First-principles data

When LaNi₂Ga₅ (Immm) is calculated with DFT (r2SCAN), the Tc using a Morel–Anderson pseudopotential μ* of 0.10 is 0.25 K and the Tc using a Morel–Anderson pseudopotential μ* of 0.16 is 0.00 K. We ran DFT (r2SCAN) on CaIr₂Si₂ (I4/mmm) and found that its Tc using a Morel–Anderson pseudopotential μ* of 0.10 is 0.00 K and its Tc using a Morel–Anderson pseudopotential μ* of 0.16 is 0.00 K. We ran DFT (r2SCAN) on Ti₃GeN₂ (P6₃/mmc) and found that its Tc using a Morel–Anderson pseudopotential μ* of 0.10 is 5.0 K and its Tc using a Morel–Anderson pseudopotential μ* of 0.16 is 1.7 K. When YAl₂Ge₂ (P3̄m1) is calculated with DFT (r2SCAN), the Tc using a Morel–Anderson pseudopotential μ* of 0.10 is 0.15 K and the Tc using a Morel–Anderson pseudopotential μ* of 0.16 is 0.00 K. We ran DFT (r2SCAN) on Zr5Sn3N (P63/mcm) and found that its Tc using a Morel–Anderson pseudopotential μ* of 0.10 is 1.1 K and its Tc using a Morel–Anderson pseudopotential μ* of 0.16 is 0.22 K. We ran DFT (r2SCAN) on W2C (Pbcn) and found that its Tc using a Morel–Anderson pseudopotential μ* of 0.10 is 8.6 K and its Tc using a Morel–Anderson pseudopotential μ* of 0.16 is 5.1 K. We ran DFT (r2SCAN) on Ti₃C₂N (Immm) and found that its Tc using a Morel–Anderson pseudopotential μ* of 0.10 is 1.4 K and its Tc using a Morel–Anderson pseudopotential μ* of 0.16 is 0.14 K. When CaBe₁₃ (Fm3̄c) is calculated with DFT (r2SCAN), the Tc using a Morel–Anderson pseudopotential μ* of 0.10 is 0.00 K and the Tc using a Morel–Anderson pseudopotential μ* of 0.16 is 0.00 K.